{"formula": "diamond cubic Si", "sg": "Fd-3m", "case": "Sb migration by the vacancy mechanism, path: the lowest for long-range travel, on Si's site, paired with a vacancy of Si, charge -1", "xc": "r²SCAN", "remark": "a rival form or path lies close; it may have changed its form; this method missed its lab check", "activation energy for migration in the most favorable orientation, uniaxially stressed along [110] to -1% strain [eV]": 1.343}